| compound | system | functional | remark | result |
|---|---|---|---|---|
| baddeleyite-type HfO₂ | F at an interstitial site complexed with H at an interstitial site, charge +1, spin 1/2, about C1 symmetry, nucleus: O with 3 Hf at 2.07 to 2.16 Å and 1 O at 2.23 Å, 2.23 Å from the atom with the most spin | PBEsol on HSE06 geometries | - | isotropic ¹⁷O hyperfine coupling a -40.5 MHz; axial ¹⁷O hyperfine coupling b (A∥ = a + 2b) -39.3 MHz; quadrupole coupling eQVzz/h of ¹⁷O -3.65 MHz; net spin on the atom (in its Voronoi cell) 0.247 electrons |
| bare Mo(110) slab | reaction Mo(C6H6)2 → C12H11Mo* + H* (by C-H scission), A = 1.12 nm², P = 10 Pa | transition-state theory on rev-vdW-DF2//r²SCAN+rVV10 | this method missed its lab check on sticking probabilities; a structure isn't fully relaxed; crowded by its periodic images | log10 of the reaction probability per collision (250 °C) 0.0 |